Formula & Space group & Case & Functional & Remark & Site energy ΔE in a hexagonal (h) stacking environment, 0.3 Å from the centre of the planar defect towards the cation-terminated face [eV] & Relative energy of the site in a hexagonally stacked layer 2.2 Å from the fault centre towards the anion-terminated face [eV] & E_seg (cubic stacking, 2.8 Å from the fault midplane toward the cation face) [eV] & Relative defect energy ΔE at a cubic (k) site 4.7 Å from the fault mid-plane towards the anion-polar face [eV] & Relative defect energy ΔE at a cubic (k) site 12.3 Å from the fault mid-plane towards the anion-polar face [eV] \\
\hline
SiC & F-43m, no. 216 & N on Si's site at the intrinsic stacking fault on (111), charge state +1, relative to its bulk site on the lower-energy side of the polar fault & r²SCAN (VASP) & not checked against measurements; uncertain by about 0.01 eV from the potential step across the fault & 0.141 & 0.278 & 0.002 & 0.259 & 0.245 \\